Simulation summary

Q: What does DFT-r2SCAN give for MnO2H (Cm)?
A: The total magnetic moment per atom is 0.00 Bohr magnetons per atom.

Task: estimate the DFT-PBE result for Sc2V3C5 (C2/m).
Answer: total magnetic moment per atom 0.00 Bohr magnetons per atom